With our DFT code (r²SCAN), we obtain for WS2 containing 10^17.5 Nb atoms/cm³, grown at 575 °C and anion richness 0.7 (0 = anion-poor, 1 = anion-rich) (remark: in holes, at the solubility limit) a common logarithm of the doping limit per cubic centimetre of 20.39.
Calculations on WSe2, doped with 10^19 cm⁻³ Nb, grown at 1000 °C with anion share 0.7 with HSE06 defect energies with mass action (remark: in holes, at the solubility limit) yield a common logarithm of the doping limit per cubic centimetre of 20.96.
With VASP (PBEsol with hybrid band edges), we obtain for GaAs containing 10^19 Be atoms/cm³, grown at 875 °C and anion richness 0.45 (0 = anion-poor, 1 = anion-rich) (remark: in holes, at the solubility limit) a common logarithm of the doping limit per cubic centimetre of 20.01.
Calculations on Ga-doped Ge (10^19.45 cm⁻³) grown at 700 °C with VASP (PBEsol with hybrid band edges) (remark: in holes, at the solubility limit) yield a common logarithm of the doping limit per cubic centimetre of 20.49.